When monoclinic InGa₂AsSb₂(010) [Cm] (film 6.5 angstroms in thickness) is calculated with GAM, the calculated Eg is 0.34 eV. We ran HSE06 on orthorhombic K₂LiInAs₂ [Cmce] and found that its calculated Eg is 1.34 eV. We ran PBEsol on monoclinic BaSnCuSe₃ [P2₁/m] (remark: doubtful: the cells may differ in a second way, such as a distortion that only some of them made, so their differences needn't come from the stated change) and found that its calculated Eg is 0.00 eV. When a (110)-oriented film of SrCaAg₂ (t ≈ 11 Å, outermost Ca atoms replaced with Y) is calculated with HSE06, the calculated Eg is 0.00 eV. We ran HSE12s on monoclinic MgSnFeF₆(100) [C2] (film 7.9 angstroms in thickness) and found that its calculated Eg is 4.38 eV. We ran r²SCAN+D4+SOC on K2Na2HgAs2 [R-3m] and found that its calculated Eg is 1.00 eV. We ran HSE06+D3(BJ) on monoclinic VNi₂Te₃ [P2₁/m] and found that its calculated Eg is 0.00 eV. We ran HSEsol on hexagonal Ag₃Cu(112̄0) [P6̄m2] (film 5.6 angstroms in thickness) and found that its calculated Eg is 0.00 eV.